orthorhombic Al3Au5 (Cmmm) was studied in vdW-DF-C09 (remark: doubtful: it includes the strain energy of another functional's geometry), where its formation energy per atom equals -0.30 eV/atom.
trigonal F6NiRh (P312) was studied in PET-OMat-S (machine-learned potential), where its lowest zone-center optical phonon frequency (negative if imaginary) equals 141.3 cm⁻¹.
rhombohedral As7B6Sc (R3) was studied in HSE06, where its conduction-band effective mass equals 0.62 mₑ.
Within LDA, rhombohedral Cd5Se3Te4Zn2 (R3m) (remark: doubtful: the gap is so narrow that the bands may be crossed or inverted) is found to have a computed Eg of 0.09 eV.
Within PET-OMAD-S (machine-learned potential), rhombohedral O6ScY3 (R3) (-1.6% uniaxial strain along [0001]) is found to have a volume of 13.4 Å³/atom.
Within HSE06, hexagonal TeZn (P6422) (at 8 GPa) is found to have a computed Eg of 1.57 eV. When TeZn (sphalerite, F-43m) at ambient pressure is measured, the band gap is 2.2 eV.
rhombohedral B4In3N4P3 (R3m) was studied in rev-vdW-DF2, where its formation energy per atom equals 0.11 eV/atom.
orthorhombic AlC2Hf7N2 (Pmm2) (+3% biaxial strain in the (001) plane) was studied in HSE06, where its density of states within about 0.4 eV of the Fermi energy equals 0.356 states/eV per atom.
AlB2-type B2Cr (P6/mmm) (+2% biaxial strain in the (0001) plane, other dimensions held) was studied in vdW-DF2, where its net magnetic moment μ equals 0.47 Bohr magnetons per atom.
Within HSE06, Y2Ni4AlGe3 (P-4m2) is found to have a density of states within about 0.2 eV of the Fermi energy of 0.437 states/eV per atom.
rhombohedral In4NPSb2 (R3m) (+3% biaxial strain in the (0001) plane) was studied in MACE-MPA-0 (machine-learned potential), where its volume equals 29.1 Å³/atom.
monoclinic HfSSe3Ti (Pm) (+1.5% shear strain between [010] and [100]) was studied in vdW-DF-C09, where its density of states within about 0.2 eV of the Fermi energy equals 0.124 states/eV per atom.
Within rev-vdW-DF2, trigonal ordered MoSe0.25Te1.75 (P3m1) (-2.4% biaxial strain in the (0001) plane) is found to have a strain-induced change in total energy of 15.01 meV atom⁻¹ and an avg. in-plane stress (+ = tension) of -4.090 GPa.
Within PBEsol, rhombohedral Ba3Cr2O8 (R-3m) (+2.25% biaxial strain in the (10-10) plane) is found to have a computed Eg of 0.00 eV.
Within vdW-DF2, trigonal C5HfNb2Si2 (P3m1) is found to have a formation energy per atom of -0.09 eV/atom.
Within HSE06, Na4AlGaF10 (C2/m) (+3.6% shear strain between [100] and [010]) is found to have a computed Eg of 8.15 eV.
Within r2SCAN+D3(BJ), Sc2GeI2 (R-3m) is found to have a mass density of 4.901 g/cc, an average nearest-neighbor distance ⟨dNN⟩ of 2.830 Å, a unit-cell edge length a of 3.995 Å, a c of 30.61 Å and a mean distance between the iodine site and the 3 closest atoms of 2.987 Å.
Within r²SCAN, orthorhombic Al4GeO4 (Cmc21) is found to have a volume of 15.5 Å³/atom.
tetragonal CaCo2Si2 (I4/mmm) was studied in PBEsol, where its computed Eg equals 0.00 eV.
Within HSE06, rhombohedral MgNdOP (R-3m) (+1.6% biaxial strain in the (11-20) plane, other dimensions held) is found to have a computed Eg of 2.40 eV.
tetragonal IrLa2O5 (I4/m) (-1.6% biaxial strain in the (100) plane) was studied in PBEsol, where its density of states within about 0.4 eV of the Fermi energy equals 0.550 states/eV per atom, its strain-induced change in total energy equals 5.925 meV atom⁻¹ and its avg. in-plane stress (+ = tension) equals -4.117 GPa.
La3IrCuNiAl3 (P-62m) was studied in PET-OMat-S (machine-learned potential), where its elastic stiffness c44 equals 38.08 GPa, its Poisson's ratio (Hill) equals 0.339, its speed of sound (longitudinal, polycrystalline) equals 3.915 km/s, its S-wave velocity of the polycrystalline material equals 1.934 km/s and its Debye characteristic temperature from elastic data equals 234.0 K.
V2CS (P63/mmc) was studied in r²SCAN, where its unit-cell edge length a equals 3.128 Å, its c equals 10.62 Å, its mass density equals 5.388 g/cc and its average nearest-neighbor distance ⟨dNN⟩ equals 2.158 Å.
Within LDA, orthorhombic InN4ScY2 (Pmmm) is found to have a computed Eg of 0.60 eV.